r2SCAN+rVV10 gives La₃Si₂O (010) in C2/c a work function of 2.6 eV.
TASK predicts that KCa₂Si₃O₈(OH) in P1̄ has a calculated excess of the least direct gap over the band gap in TASK of 0.02 eV.
r2SCAN predicts that V₃Ru₄Si (011̄5) in R3̄m has a surface energy of 2.6 J/m2.
HSE06 predicts that Ca₃TeO₆ in R3̄ has a calculated band gap of 5.0 eV.
r2SCAN gives Hf₅Rh₃ in P6₃/mcm a formation energy of -0.7 eV/atom.
RPBE gives the (0001) surface of CdSn2As2 in R-3m a work function of 4.2 eV.
r2SCAN predicts that Be₁₅MoO₁₆ in Cm has a volume of 7 Å³/atom.
r2SCAN predicts that A15 Zr₃Hg (310) has a surface energy of 1.9 J/m2.
r2SCAN gives PrPd₃S₄ in Pm3̄n a formation energy of -1.1 eV/atom.
G0W0@r2SCAN (with r2SCAN's spin-orbit coupling added) predicts that Ag₂ZnGeTeS₃ in P1 has a calculated least direct gap by G0W0 with spin-orbit coupling of 1.91 eV and a calculated excess of the least direct gap over the band gap by G0W0 with spin-orbit coupling of 0.00 eV.
HSE06 with spin-orbit coupling where it matters, at 300 K gives AgAlO2 in P63/mmc a density-of-states mass of the electrons in HSE06 of 0.65 mₑ.
LDA predicts that CaB₄ (111) in P4/mbm has a work function of 3.7 eV.